DFT results

According to r²SCAN, Pb9Cd3SeS5Te6 (space group Cm) (remark: doubtful) has a mean electron mass of 0.20 electron masses.

According to GLLB-SC, a sheet of Ge2SSe (space group P21/m) (2 layers) has a mean electron mass of 0.26 electron masses.

At the GLLB-SC level, ZrSn3C4 (space group P-43m) shows a mean electron mass of 0.42 electron masses.

According to GGA-PBE, MgZnH3F (space group Cm) has a mean electron mass of 0.48 electron masses.

According to rev-vdW-DF2, a sheet of TlInAl2Br8 (space group P-1) (2 layers) has a mean electron mass of 0.57 electron masses.

At the GGA-PBE level, PbSrSn2O6 (space group P4/mmm) shows a mean electron mass of 0.21 electron masses.

At the rev-vdW-DF2 level, a sheet of 2H-WTe2 (3L) shows a mean electron mass of 0.45 electron masses.

At the PBE+D3(BJ) level, a sheet of In2GaSe3 (space group Cm) (2 layers) shows a mean electron mass of 0.15 electron masses.

According to r2SCAN+D4, Cd9ZnHg2S12 (space group Cm) has a mean electron mass of 0.14 electron masses.

According to optB88-vdW, Ag2CdHgAs2S6 (space group P1) has a mean electron mass of 0.47 electron masses.

At the GGA-PBE level, ordered In0.5Ga0.5N (space group C2/m) shows a mean electron mass of 0.27 electron masses.

At the GGA-PBEsol level, a sheet of WS2 (space group P6_3/mmc) (1L nanosheet) shows a mean electron mass of 0.31 electron masses.